Calculated properties

| Crystal | Symmetry | Case | Theory | Volume [Å³/atom] |
|---|---|---|---|---|
| rhombohedral Ti$_3$V$_2$CN$_4$ | R3m | at 12 GPa | GFN1-xTB (tight binding) | 8 |